Simulation summary

Within r2SCAN, As$_2$P$_2$S$_4$ in P2$_1$/c is found to have an average volume per atom of 26.7 Å³/atom.